Simulation summary

We ran DFT (PBEsol) on Ge₄SnSiN₈ (space group Pm) (remark: doubtful) and found that its directional harmonic mean hole mass ⟨1/m_h*⟩⁻¹ is 3.054 mₑ.